First-principles data

Task: estimate the PBEsol result for Cl substituting for S (next to 1 Bi and 2 In) in Bi$_{2}$InS$_{4}$I [C2/m] (substituted fraction x = 1/24).
Answer: energy of substitution 0.1 eV

Task: estimate the PBEsol result for a (100)-oriented Co$_{3}$Cu$_{4}$ surface [I4mm] (5.0 Å thick film) (remark: doubtful: the cells may differ in a second way, such as a distortion that only some of them made, so their differences needn't come from the stated change).
Answer: electronic DOS in a window of about ±0.2 eV centered on the Fermi energy 0.873 states/eV per atom and spin polarisation in the vicinity of the Fermi level -56.86 %

Task: estimate the HSE06 result for a neutral Ag vacancy (site 1 of 3) in MgAg3 [C2/m] (32-atom cell).
Answer: electronic DOS in a window of about ±0.4 eV centered on the Fermi energy 0.223 states/eV per atom

Task: estimate the rVV10 result for Mn$_{2}$FeGa [Fm$\bar{3}$m] (remark: doubtful: it includes the strain energy of another functional's geometry).
Answer: formation enthalpy 0.0 eV per atom

Task: estimate the LDA result for Re substituting for vanadium in α-trizinc divanadate (substituted fraction x = 1/4) (remark: doubtful: it includes the strain energy of another functional's geometry).
Answer: energy of substitution 4.9 eV

Q: What does HSE06 give for a (010)-oriented PbCuF$_{4}$ surface [C2/m] (8.6 Å thick film)?
A: The maximum site-projected spin moment is 0.806 Bohr magnetons.

Task: estimate the HISS+SOC result for a (110)-oriented Ga$_{2}$SnTe surface [I$\bar{4}$2d] (6.5 Å thick film).
Answer: electron affinity 4.4 eV

Q: What does r²SCAN give for Sn substituting for Nb in Ba3SrNb2O9 [P-3m1] (1 in 4)?
A: The energy of substitution is 6.5 eV.

Q: What does HSE06 give for a neutral La vacancy (10-fold site) in La2Cu2P3 [P-1] (28-atom cell, from the pure elements) (remark: doubtful: it includes the strain energy of another functional's geometry)?
A: The formation energy E$_{f}$ is 6.1 eV.

Q: What does sX-LDA give for La3YSb4 [Cmmm]?
A: The calculated energy band gap is 0.0 eV.

Q: What does LDA give for a (11-20) film of CTa2 (about 8 Å thick, with Nb for the outermost Ta)?
A: The electronic DOS in a window of about ±0.2 eV centered on the Fermi energy is 0.618 states/eV per atom.

Task: estimate the HISS result for iron tetraboride (FeB$_{4}$) [Pnnm].
Answer: electronic DOS in a window of about ±0.4 eV centered on the Fermi energy 0.156 states/eV per atom

Q: What does PBEsol give for a (001)-oriented ZnVO$_{3}$ surface [P$\bar{1}$] (10.0 Å thick film)?
A: The total magnetic moment per atom is 0.2 μ_B/atom.

Task: estimate the r²SCAN result for the (110) surface of Cs2AgFeCl6 [Fm-3m] (14.3 Å film) (remark: not the ground state).
Answer: IP 6.2 eV

Task: estimate the PBEsol result for La$_{2}$Ni$_{2}$Zn [C2/m].
Answer: K$_{0}$ 81 GPa

Task: estimate the WC result for a (11$\bar{2}$0)-oriented YPtP surface [P$\bar{6}$m2] (6.1 Å thick film).
Answer: WF 4.1 eV

Q: What does PBEsol give for Rb4RhO4 [C2/m]?
A: The onset of the high-absorption region (α ≥ 10/μm) is 1.790 eV, the 589 nm reflectivity is 33.60 %, the real part of the complex refractive index at 589 nm is 2.251, the k at 589 nm is 1.730, the real part of the complex refractive index at 193 nm is 1.740 and the k at 193 nm is 1.378.

Task: estimate the HSE06 result for Ru substituting for Ta in M'-gadolinium orthotantalate (substituted fraction x = 1/4) (remark: doubtful: it includes the strain energy of another functional's geometry).
Answer: energy of substitution 7.9 eV

Task: estimate the PBEsol result for Cd$_{2}$Si$_{2}$SbAs$_{3}$ [C2].
Answer: V/N 25 A^3/atom

Q: What does rev-vdW-DF2 give for a (100)-oriented TaWMo surface [Fmm2] (6.4 Å thick film) (remark: doubtful: it includes the strain energy of another functional's geometry)?
A: The surface energy per unit area is 3.9 J m⁻².

Task: estimate the PBEsol result for Zr substituting for vanadium in TaV$_{2}$ Laves phase [Fd$\bar{3}$m] (substituted fraction x = 1/16).
Answer: electronic DOS in a window of about ±0.4 eV centered on the Fermi energy 1.160 states/eV per atom

Q: What does r²SCAN give for the neutral Mn self-interstitial in MnPd$_{5}$As [P4/mmm] (28 atoms per supercell)?
A: The electronic DOS in a window of about ±0.4 eV centered on the Fermi energy is 0.276 states/eV per atom, the spin polarisation in the vicinity of the Fermi level is 28.42 %, the total magnetization of the cell is 23.78 Bohr magnetons and the maximum site-projected spin moment is 4.368 Bohr magnetons.

Q: What does PBEsol give for Cd$_{2}$Zn$_{3}$SSe$_{4}$ [C2]?
A: The harmonic mean of the directional hole effective masses is 0.235 m_e, the shear modulus (VRH average) is 23.15 GPa, the Young's modulus (Voigt–Reuss–Hill average) is 61.71 GPa, the polycrystalline Poisson's ratio ν (Hill average) is 0.333 and the polycrystalline P-wave velocity is 4.150 km s⁻¹.

Q: What does optB88-vdW give for a neutral S vacancy in Sn4S3Se4Te [R3m] (24-atom cell, from the pure elements) (remark: doubtful: it includes the strain energy of another functional's geometry)?
A: The formation energy E$_{f}$ is 1.4 eV.

Task: estimate the HSE06 result for the (11-20) surface of Zr4GaSnC2 [P-6m2] (8.3 Å film).
Answer: calculated energy band gap 0.0 eV

Task: estimate the HSE06 result for a (110)-oriented Y$_{2}$InN surface [Cmcm] (10.3 Å thick film).
Answer: calculated energy band gap 0.0 eV

Q: What does LDA give for Be substituting for C in SiC$_{2}$N$_{4}$ [Pn$\bar{3}$m] (substituted fraction x = 1/16)?
A: The total magnetization of the cell is 1.999 Bohr magnetons and the maximum site-projected spin moment is 0.531 Bohr magnetons.

Task: estimate the HISS result for a (100)-oriented BaLaFeO$_{4}$ surface [I4mm] (7.5 Å thick film).
Answer: total magnetic moment per atom 0.7 μ_B/atom

Task: estimate the HSE06 result for a neutral B antisite on the Mn site in SrB$_{2}$MnO$_{6}$ [R$\bar{3}$] (40 atoms per supercell).
Answer: calculated widest gap in the density of states around E$_{F}$ 2.363 eV, calculated highest occupied to lowest unoccupied eigenvalue gap 0.332 eV, total magnetization of the cell 8 Bohr magnetons and maximum site-projected spin moment 2.968 Bohr magnetons

Task: estimate the r²SCAN result for NbPd$_{2}$ [Fmmm].
Answer: a-axis lattice constant 4.761 angstrom, lattice parameter b 4.762 angstrom, lattice constant c 8.418 angstrom, density ρ 10.64 g/cm^3, mean nearest-neighbour distance 2.749 angstrom and mean bond length at the Nb site for 10-fold coordination 2.766 angstrom

Task: estimate the HSE06 result for FeCo3Pd3 [Imm2].
Answer: calculated energy band gap 0.0 eV

Q: What does r²SCAN give for B substituting for N (site 4 of 8) in Ti$_{2}$Mo$_{5}$CrN$_{8}$ [P3m1] (12.5% B doping)?
A: The electronic DOS in a window of about ±0.4 eV centered on the Fermi energy is 0.386 states/eV per atom, the spin polarisation in the vicinity of the Fermi level is -4.85 %, the total magnetization of the cell is 0.298 Bohr magnetons and the maximum site-projected spin moment is 0.291 Bohr magnetons.